Simulation summary

Q: What does dielectric-dependent range-separated hybrid r2SCAN give for nitrogen occupying one selenium site in a single layer of 2H-WSe2 in vacuum with both in-plane lattice constants expanded by 2% (remark: such values missed their lab check)?
A: The transition level above valence band (+1/0) is 0.23 eV, the transition level below conduction band (+1/0) is 2.06 eV, the transition level relative to the vacuum level (+1/0) is -5.62 eV, the transition level above valence band (0/-1) is 1.17 eV, the transition level below conduction band (0/-1) is 1.11 eV and the transition level relative to the vacuum level (0/-1) is -4.67 eV.

Q: What does DD-r2SCAN give for the Vac_Si defect in zircon-type hafnium silicate (spin-polarized, total moment 1 μB at charge state -1 and 2 μB at charge state -2, not the lowest-energy structure but a metastable one at charge state -1) (remark: may be a broken-symmetry spin state; one charge is never the lowest (negative U); the spin is unsure)?
A: The transition level above valence band (-1/-2) is 3.14 eV and the transition level below conduction band (-1/-2) is 5.44 eV.

Q: What does r2SCAN+rVV10 give for an extra Ti atom on the S side of free-standing Janus monolayer WSSe in the 2H phase (remark: such values missed their lab check)?
A: The transition level above valence band (+2/+1) is 0.06 eV, the transition level below conduction band (+2/+1) is 1.79 eV, the transition level relative to the vacuum level (+2/+1) is -5.60 eV, the transition level above valence band (+1/0) is 0.68 eV, the transition level below conduction band (+1/0) is 1.17 eV and the transition level relative to the vacuum level (+1/0) is -4.98 eV.

Q: What does G0W0 from r2SCAN + r2SCAN relaxation energies give for Na on Zr's site in HfZrO4 [P21] (an ordered alloy) (remark: a charge may not be stable; the host's gap may be too narrow; the carriers probably lie mostly on the host's atoms; not converged with the cell's size; not checked against measurements)?
A: The transition level above valence band (0/-1) is 0.66 eV.

Task: estimate the G0W0 from r2SCAN + r2SCAN relaxation energies result for the W_Ta defect in B-tantala (remark: spin-orbit coupling matters here, and is left out; less sure for a partly filled d or f shell; the host's gap is unsure; not converged with the cell's size; not checked against measurements).
Answer: transition level above valence band (+1/0) 3.74 eV

Task: estimate the DD-RSH-CAM result for the Ti_Mo defect in molybdenite (molybdenum disulphide) [P63/mmc] (remark: less sure for a partly filled d or f shell; this method missed its lab check).
Answer: transition level above valence band (-1/-2) 0.84 eV and transition level below conduction band (-1/-2) 0.63 eV

Q: What does HSE06 give for the Pd_Y defect in C-type yttria (substitutional site 8a, coordination number 6 with O ligands, mean bond length at the site 2.28 Å) (remark: less sure for a partly filled d or f shell; the host's gap may be too narrow)?
A: The transition level above valence band (-2/-3) is 4.16 eV and the transition level below conduction band (-2/-3) is 1.50 eV.

Q: What does DD-r2SCAN give for the Al_As defect in aluminum arsenide (AlAs) (lowest formation energy configuration for each q) (remark: not checked against measurements)?
A: The transition level above valence band (0/-1) is 1.29 eV, the pressure coefficient of the transition level's height above the valence band (0/-1) is 3 meV/GPa and the pressure coefficient of the transition level's depth below the conduction band (0/-1) is -21 meV/GPa.

Task: estimate the DD-r2SCAN result for the Vac_N-Ge_Ga complex in gallium nitride (GaN) (lowest formation energy configuration for each q) (remark: the pair may not be bound; its two charges lie on unlike sites or axes; not checked against measurements).
Answer: transition level above valence band (+2/+1) 2.36 eV, pressure coefficient of the transition level's height above the valence band (+2/+1) -13 meV/GPa and pressure coefficient of the transition level's depth below the conduction band (+2/+1) 50 meV/GPa

Q: What does r2SCAN+rVV10 + spin-orbit coupling give for Al substitutional at the Sn site of freestanding single-layer 1T-SnS2 (remark: such values missed their lab check)?
A: The transition level above valence band (+2/+1) is -0.29 eV, the transition level below conduction band (+2/+1) is 2.24 eV, the transition level relative to the vacuum level (+2/+1) is -7.40 eV, the transition level above valence band (+1/-1) is 0.61 eV, the transition level below conduction band (+1/-1) is 1.35 eV and the transition level relative to the vacuum level (+1/-1) is -6.50 eV.

Q: What does HSE06 give for the Vac_O defect in sinoite (disilicon dinitride oxide) (net magnetization 1 μB (q = +1), 0 μB (q = 0)) (remark: one charge is never the lowest (negative U))?
A: The transition level above valence band (+1/0) is 0.98 eV and the transition level below conduction band (+1/0) is 5.62 eV.

Task: estimate the r2SCAN with HSE06 band edges result for the W_i defect in tetragonal PTO (remark: a lower state may be missing; spin-orbit coupling matters here, and is left out; less sure for a partly filled d or f shell; an unsure finite-size correction; the host's gap is unsure; the guest may have taken a host atom's site).
Answer: transition level above valence band (+6/+5) 1.73 eV, transition level below conduction band (+6/+5) 1.32 eV, transition level above valence band (+5/+3) 1.82 eV and transition level below conduction band (+5/+3) 1.24 eV